Computed values

1. BiNbO4 (C2/c): G0W0 from r2SCAN (with r2SCAN's spin-orbit coupling added) calculated least direct gap by G0W0 with spin-orbit coupling 3.75 eV, calculated excess of the least direct gap over the band gap by G0W0 with spin-orbit coupling 0.08 eV
2. TlTaW2Te6 (P-62m): G0W0 from r2SCAN (with r2SCAN's spin-orbit coupling added) calculated least direct gap by G0W0 with spin-orbit coupling 0.69 eV, calculated excess of the least direct gap over the band gap by G0W0 with spin-orbit coupling 0.00 eV